Simulation summary

With r2SCAN+rVV10, we obtain for BaS3(001) with a MgSb2O6(100) overlayer a work of separation of 1.03 J/m², a shortest distance across of 2.52 Å and an interface dipole of 0.199 eV.
Calculations on the TiN(100)–GeSe monolayer interface with r2SCAN+rVV10 yield a unrelaxed work of separation of 0.943 J/m², a spacing of 2.85 Å, a work function of the contact of 2.82 eV and a change of vacuum level on adding the sheet of 0.795 eV.
Calculations on Sn2Sc6N [Fm-3m, No. 225] with r2SCAN yield a formation energy of -0.9 eV/atom.
Calculations on Ni3Ta4B2 [P-62m, No. 189] with r2SCAN yield a strain at the best match to GaN(0001) that keeps its symmetry of 6.3 %, a smallest cell that fits GaN(0001) within 2% of 132 Å², a strain at the best simple match to GaN(0001) that keeps its symmetry of 6.3 % and a strain at the best simple match to GaN(0001) of 6.3 %.
With r2SCAN+rVV10 with HSE06 band edges, we obtain for the BeAl2O4(100)/La2Si2O7(001) interface a valence offset (film less substrate) of 0.686 eV and a conduction offset (film less substrate) of 2.14 eV.
Calculations on Fm-3m Ir(111) on Pm-3m PdCu3(111) with r2SCAN+rVV10 yield a work of separation of 4.23 J/m², a shortest distance across of 2.63 Å and a contact potential of 0.712 eV.
With r2SCAN+rVV10, we obtain for orthorhombic BaTiO3(010) with a PtSb(10-10) overlayer (remark: this method failed a lab check: work of separation) a work of separation of 0.673 J/m².
Calculations on I4/m Zr5Te4(110) on P63mc AlN(10-10) with r2SCAN+rVV10 yield a shortest distance across of 2.47 Å and an interface dipole of -0.125 eV.